First-principles data

| Compound | Space group | Theory | Remark | Mean surface energy of the equilibrium shape [J/m²] | Share of the equilibrium shape on its main form of face [%] | Flatness of the equilibrium shape | Elongation of the equilibrium shape | Sphericity of the equilibrium shape | Formation energy of a 5 nm particle [eV per atom] |
|---|---|---|---|---|---|---|---|---|---|
| BaMgIr | P4/nmm, tetragonal | r²SCAN+rVV10 | with most of the surface rearranged | 0.63 | 53 | 1.8 | 1 | 0.84 | -0.085 |